Simulation summary

When pyrochlore Hg2Nb2O7 is calculated with r²SCAN, the volume is 13.1 Å³/atom.

We ran r²SCAN+rVV10 on Ba2MgSi2O7 (space group P-421m) and found that its volume is 15.1 Å³/atom.

When Ga2Ge2O7 (space group C2/c) is calculated with r²SCAN, the volume is 12.1 Å³/atom.

We ran r²SCAN+rVV10 on TbAgAl3 (space group I-4m2) and found that its volume is 19.4 Å³/atom.